DFT results

Formula	Symmetry	Method	Result
Ba2NF	No. 166	r2SCAN	mean atoms-in-molecules (AIM) charge on Ba 1.38 e; mean atoms-in-molecules (AIM) charge on N -1.86 e; mean atoms-in-molecules (AIM) charge on F -0.90 e
RbCuPdSe5	No. 11	r2SCAN	mean atoms-in-molecules (AIM) charge on Rb 0.82 e; mean atoms-in-molecules (AIM) charge on Cu 0.42 e; mean atoms-in-molecules (AIM) charge on Pd 0.14 e; mean atoms-in-molecules (AIM) charge on Se -0.28 e
NaPrO2	I41/amd	r2SCAN	mean atoms-in-molecules (AIM) charge on Na 0.86 e; mean atoms-in-molecules (AIM) charge on Pr 2.12 e; mean atoms-in-molecules (AIM) charge on O -1.49 e
BaAlSi	P63/mmc	r2SCAN	mean atoms-in-molecules (AIM) charge on Ba 1.16 e; mean atoms-in-molecules (AIM) charge on Al 1.15 e; mean atoms-in-molecules (AIM) charge on Si -2.30 e
C10H12Cu2N10O2	P21/c	r2SCAN+rVV10	mean atoms-in-molecules (AIM) charge on Cu 1.16 e; mean atoms-in-molecules (AIM) charge on C 1.15 e; mean atoms-in-molecules (AIM) charge on O -1.21 e; mean atoms-in-molecules (AIM) charge on N -1.35 e; mean atoms-in-molecules (AIM) charge on H 0.18 e
Cu2CdGeTe3Se	No. 8	r2SCAN+rVV10	mean atoms-in-molecules (AIM) charge on Cu 0.26 e; mean atoms-in-molecules (AIM) charge on Cd 0.63 e; mean atoms-in-molecules (AIM) charge on Ge 0.55 e; mean atoms-in-molecules (AIM) charge on Te -0.35 e; mean atoms-in-molecules (AIM) charge on Se -0.65 e
CaY2Rh9	No. 166	r2SCAN	mean atoms-in-molecules (AIM) charge on Ca 1.41 e; mean atoms-in-molecules (AIM) charge on Y 1.71 e; mean atoms-in-molecules (AIM) charge on Rh -0.54 e
Sc6Co5Ga	No. 71	r2SCAN	mean atoms-in-molecules (AIM) charge on Sc 1.44 e; mean atoms-in-molecules (AIM) charge on Co -1.43 e; mean atoms-in-molecules (AIM) charge on Ga -1.46 e
FeIr	No. 141	r2SCAN	mean atoms-in-molecules (AIM) charge on Fe 0.68 e; mean atoms-in-molecules (AIM) charge on Ir -0.68 e
RbInS2	No. 15	r2SCAN+rVV10	mean atoms-in-molecules (AIM) charge on Rb 0.83 e; mean atoms-in-molecules (AIM) charge on In 1.31 e; mean atoms-in-molecules (AIM) charge on S -1.07 e
ScHfS3	No. 11	r2SCAN	mean atoms-in-molecules (AIM) charge on Sc 1.76 e; mean atoms-in-molecules (AIM) charge on Hf 2.08 e; mean atoms-in-molecules (AIM) charge on S -1.28 e
Sr2MgIr3Sb4	P-4m2	r2SCAN	mean atoms-in-molecules (AIM) charge on Sr 1.42 e; mean atoms-in-molecules (AIM) charge on Mg 1.57 e; mean atoms-in-molecules (AIM) charge on Ir -1.25 e; mean atoms-in-molecules (AIM) charge on Sb -0.17 e